Computed values

Within HSE06 on r²SCAN+rVV10 geometries, wurtzite Al0.67Sc0.33N with Ga on 8.33% of the cation sites ((0001) film at +1% biaxial strain, one quasi-random Al28Sc16Ga4N48 cell, uniform polarization reversal through the layered hexagonal structure) is found to have a calculated band gap (at the transition state) of 2.65 eV.
tetragonal HfO2 (P42/nmc) whose cation sites are 6.25% La and 6.25% Gd and whose O sites are 3.12% vacant for charge compensation (stress-free, one quasi-random Hf28La2Gd2O62 cell) was studied in HSE06 (remark: not checked against measurements; the tetragonal cell is distorted, and is tetragonal only on average; 4f levels left out), where its calculated band gap (counting any defect levels) equals 5.85 eV.